{"compound": "amorphous SiO₂ surface with 4.1 F atoms per nm²", "system": "butanethiol adsorbed, A = 1.45 nm², P = 10 Pa", "method": "transition-state theory on rev-vdW-DF2//r²SCAN+rVV10", "remark": "not checked against measurements; one patch of a glass that a learned potential made; the slab has a lower form", "log10(θ) at adsorption-desorption equilibrium for the intact molecule, 250 °C, reactions ignored": -8.3}